{"formula": "hexagonal Gd2O3", "sg": "P-3m1", "case": "(0001) surface, ending in O over Gd", "xc": "r²SCAN", "surface energy [J/m2]": 0.92}
{"formula": "Ga₂InZn₂(001) slab", "sg": "I4/mmm, no. 139", "case": "top layer a half layer of In, then Zn", "xc": "r²SCAN", "surface energy [J/m2]": 0.82}
{"formula": "ZnIr₂B₂(101) slab", "sg": "I4/mmm, no. 139", "case": "top layer a half layer of Zn, then B", "xc": "r²SCAN", "surface energy [J/m2]": 2.11}
{"formula": "In₃Te₄(101̄1) slab", "sg": "R3̄m, no. 166", "case": "top layer a half layer of In, then Te, Te, In and In", "xc": "r2SCAN+rVV10", "surface energy [J/m2]": 0.45}
{"formula": "lithium orthoniobate (Li₃NbO₄)", "sg": "P2/c, no. 13", "case": "(101̄)-oriented surface, top layer Li₃NbO₄, then Li₃NbO₄", "xc": "r²SCAN", "surface energy [J/m2]": 0.86}
{"formula": "Zr₃C₂N(101̄1) slab", "sg": "P3̄m1, no. 164", "case": "top layer a half layer of N, then Zr", "xc": "r²SCAN", "surface energy [J/m2]": 2.30}
{"formula": "Sm(IO₃)₃·2H₂O(010) slab", "sg": "P1̄, no. 2", "case": "top layer a half layer of O, then a half layer of H, O, 2 H, a half layer of O and IO", "xc": "r2SCAN+rVV10", "surface energy [J/m2]": 0.50}
{"formula": "In₃Au₂AgY₃(101̄0) slab", "sg": "P6̄2m, no. 189", "case": "top layer a half layer of YAgIn, then In", "xc": "r²SCAN", "surface energy [J/m2]": 1.27}
{"formula": "AlAg₂F₆(010) slab", "sg": "P2₁/c, no. 14", "case": "top layer a half layer of F, then F, F, Ag, Al, Ag, F, F, 2 F and F", "xc": "r²SCAN", "surface energy [J/m2]": 0.29}
{"formula": "Mg3MoN4", "sg": "Pmn21", "case": "(110) surface, ending in Mg over N and Mg", "xc": "r²SCAN", "surface energy [J/m2]": 1.28}
{"formula": "Rh₂YbGe₂(001) slab", "sg": "I4/mmm, no. 139", "case": "top layer a half layer of Yb, then Ge", "xc": "r²SCAN", "surface energy [J/m2]": 1.25}
{"formula": "FeCa₆N₅(101̄2) slab", "sg": "P6₃/mcm, no. 193", "case": "top layer Ca, then N, Ca, N, Ca and N", "xc": "r²SCAN", "surface energy [J/m2]": 0.85}
{"formula": "Zn₄AuZr(0001) slab", "sg": "P6/mmm, no. 191", "case": "top layer a half layer of Au, then 2 Zn", "xc": "r²SCAN", "surface energy [J/m2]": 1.08}
{"formula": "ZnCdSe₂(112̄0) slab", "sg": "P3m1, no. 156", "case": "top layer ZnCdSe2, then ZnCdSe2", "xc": "r2SCAN+rVV10", "surface energy [J/m2]": 0.41}
{"formula": "CrP", "sg": "Pnma", "case": "(001) surface, ending in P over Cr", "xc": "r²SCAN", "surface energy [J/m2]": 1.71}
{"formula": "Ni2CuZn3", "sg": "P4/mmm", "case": "(100) surface, ending in half a plane of Zn over Ni2Cu", "xc": "r²SCAN", "surface energy [J/m2]": 1.89}
{"formula": "NaKGeO₃(110) slab", "sg": "Pna2₁, no. 33", "case": "top layer Na, then KO", "xc": "r²SCAN", "surface energy [J/m2]": 0.65}
{"formula": "Co2FeSi", "sg": "Fm-3m", "case": "(111) surface, ending in half a plane of Fe over Co", "xc": "r²SCAN", "surface energy [J/m2]": 2.86}
{"formula": "BaB6", "sg": "Pm-3m", "case": "(100) surface, ending in half a plane of Ba over B", "xc": "r²SCAN", "surface energy [J/m2]": 2.45}
{"formula": "SrCaSn2O6", "sg": "Pmn21", "case": "(010) surface, ending in 2 O over Ca", "xc": "r²SCAN", "surface energy [J/m2]": 1.44}
{"formula": "BaNi(SO4)2", "sg": "C2/m", "case": "(100) surface, ending in O over O", "xc": "r2SCAN+U", "surface energy [J/m2]": 0.45}
{"formula": "BiZnSr₂P(100) slab", "sg": "P2₁/m, no. 11", "case": "top layer P, then Sr", "xc": "r2SCAN+rVV10", "surface energy [J/m2]": 0.48}
{"formula": "SrBa₃S₄(111) slab", "sg": "P4/mmm, no. 123", "case": "top layer a half layer of BaS, then BaS and SrS", "xc": "r2SCAN+rVV10", "surface energy [J/m2]": 0.58}
{"formula": "CdSb₂(100) slab", "sg": "Pna2₁, no. 33", "case": "top layer CdSb, then 2 Sb", "xc": "r2SCAN+rVV10", "surface energy [J/m2]": 0.36}
{"formula": "TbTlSe₂(101̄10) slab", "sg": "R3̄m, no. 166", "case": "top layer Se, then TlTb", "xc": "r2SCAN+rVV10", "surface energy [J/m2]": 0.51}
{"formula": "B1 magnesium sulfide(110) slab", "case": "top layer a half layer of MgS, then MgS", "xc": "r²SCAN", "surface energy [J/m2]": 0.78}
{"formula": "Cu3Si", "sg": "Pmmn", "case": "(001) surface, ending in 2 Cu over Si", "xc": "r²SCAN", "surface energy [J/m2]": 1.20}
{"formula": "Pd₃As(100) slab", "sg": "I4̄, no. 82", "case": "top layer Pd, then As", "xc": "r²SCAN", "surface energy [J/m2]": 1.20}
{"formula": "gadolinium oxychloride (GdOCl)", "sg": "P4/nmm, no. 129", "case": "(001)-oriented surface, top layer Cl, then Gd", "xc": "r²SCAN", "surface energy [J/m2]": 0.20}
{"formula": "SnYb(001) slab", "sg": "P4/mmm, no. 123", "case": "top layer a half layer of Yb, then Sn", "xc": "r²SCAN", "surface energy [J/m2]": 1.11}
{"formula": "TaBiSrO₆(0001) slab", "sg": "P3̄1c, no. 163", "case": "top layer a half layer of Sr, then 3 O", "xc": "r²SCAN", "surface energy [J/m2]": 0.73}
{"formula": "Lu₂BaO₄(101) slab", "sg": "Pnma, no. 62", "case": "top layer Lu, then BaO", "xc": "r²SCAN", "surface energy [J/m2]": 2.17}